First-principles data

r2SCAN predicts that RhGaSn (space group F-43m) has a λ at the reflectance dip of 600 nm and a reflectivity at the dip wavelength of 39 %.

r2SCAN predicts that V2Rh3Pd (space group Cmmm) has a shortest V–Rh distance of 2.64 Å and a shortest Rh–Pd distance of 2.67 Å.

r2SCAN gives MgZr2Pd3 (space group P4/mmm) a shortest Mg–Pd distance of 2.80 Å and a shortest Zr–Pd distance of 2.84 Å.

r2SCAN+U gives PbInCrF6 (space group P-31c) a cell volume per atom of 16.4 Å3/atom.